Formula; Space group; Case; Functional; Remark; Result
Au1 Pd1 Sn2; P-3m1; (11-20) surface, film 6.3 angstroms in thickness; r2SCAN+SOC; -; mean density of states in a window of roughly ±0.2 eV centred on E_F 0.470 states/eV per atom
TiB; Pnma; (001) surface, 4.5 Å film; DFT (PBEsol); -; mean density of states in a window of roughly ±0.2 eV centred on E_F 1.031 states/eV per atom
Bi; -; (11-20)-oriented slab, ~14 Å thick; DFT (PBEsol); -; mean density of states in a window of roughly ±0.2 eV centred on E_F 0.279 states/eV per atom
Cr; Im-3m; (001) surface, 4.2 Å film; DFT (PBEsol); doubtful; "mean density of states in a window of roughly ±0.2 eV centred on E_F 1.254 states/eV per atom; DOS spin polarization near E_F 28.79 %; maximum spin magnetic moment on a single atom 2.154 μB"
AcH2; Fm-3m; (111) surface, 16.9 Å film; r2SCAN meta-GGA; -; mean density of states in a window of roughly ±0.2 eV centred on E_F 0.228 states/eV per atom
AgCu6; C2/m; (001) surface, 5.7 Å film; r2SCAN meta-GGA; -; mean density of states in a window of roughly ±0.2 eV centred on E_F 0.305 states/eV per atom
Rh; -; (110) surface, film 13.4 angstroms in thickness; DFT (PBE); -; mean density of states in a window of roughly ±0.2 eV centred on E_F 1.525 states/eV per atom
As1 Cl1 Ta1; R3m; 2D sheet, 2L; r2SCAN meta-GGA; -; mean density of states in a window of roughly ±0.2 eV centred on E_F 0.457 states/eV per atom
Fe2P-type Pt₂Ge; -; (10-10) surface, film 11.9 angstroms in thickness; r2SCAN meta-GGA; -; mean density of states in a window of roughly ±0.2 eV centred on E_F 0.300 states/eV per atom
Ni3Ga4; C2/m; (110) surface, 10.9 Å film; vdW-DF-C09; -; mean density of states in a window of roughly ±0.2 eV centred on E_F 0.510 states/eV per atom
Ba1 S3 Ta1; P6₃/mmc; -; r2SCAN meta-GGA; -; mean density of states in a window of roughly ±0.2 eV centred on E_F 0.254 states/eV per atom
C1 N2 Ta3; Cm; (010) surface, film 7.4 angstroms in thickness; DFT (PBEsol); -; mean density of states in a window of roughly ±0.2 eV centred on E_F 0.542 states/eV per atom